Computed values

Crystal & Symmetry & System & Theory & Remark & Result \\
\hline
Cs2GaScO4 & P2/m & - & r²SCAN & - & lowest ω_opt(Γ) (< 0 if imaginary) 14.66 cm⁻¹; mean high-frequency relative permittivity 4.317; zero-frequency electronic refractive index (directional average) 2.078 \\
SrNiRuGe2 & I-4m2 & - & GAM & - & density of electronic states g(E) within roughly 0.2 eV on either side of the Fermi level 0.486 states/eV per atom \\
zircon lutetium orthovanadate & - & +2% uniaxial strain along [110], other dimensions held & HSE06+BSE & doubtful & electron–hole binding energy of the lowest direct excitonic state 1.102 eV; lowest bright exciton energy 3.979 eV; refractive index at λ = 589 nm from the Bethe–Salpeter equation 2.185 \\
Hf3TiZn4 & Im-3m & - & RPA@PBEsol & doubtful: it includes the strain energy of another functional's geometry & formation energy from the elements -0.17 eV atom⁻¹ \\